Crystal  Space group  System  Theory  Result  experimental value
NaTiF$_4$  Pbcn  -  HSE06, on the structure from r²SCAN+U, of the electrons alone, at long wavelengths  refractive index anisotropy (Δn) 0.011; index of refraction 1.443  -
TiGe$_4$O$_{10}$  P$\bar{1}$  -  r2SCAN meta-GGA  shear modulus of elasticity 141 GPa; elastic modulus (E) 355 GPa  -
PrZnSn  P63/mmc  -  r²SCAN, from the optical spectrum  plasma frequency of the conduction electrons 2.12 eV  -
SrLaGa3  Cmcm  no spin  r²SCAN+rVV10  ρ 5.51 g/cc; E$_{coh}$ per atom 3.67 eV per atom; DOS(E$_F$) 0.667 per eV per atom  -
HfIrSi  Pnma  -  r2SCAN meta-GGA  theoretical band-gap energy 0.00 eV  band gap = 0 eV (C37 (Co2Si type), a metal, no gap)
La$_4$Pt$_3$Zn  Pmm2  -  r2SCAN meta-GGA  cell volume per atom 25.9 Å³ per atom  -
MgPt$_7$  Fm$\bar{3}$m  -  the Boltzmann equation for a metal (r²SCAN, scaled by Ziman's formula, with PBEsol's spin-orbit correction)  phonon contribution to the electrical resistivity at 77 K (Ziman formula) 3.26 μΩ-cm  -
Ta$_5$Se$_2$  I4/mmm  -  r²SCAN, from the optical spectrum  plasma frequency of the conduction electrons 3.72 eV  -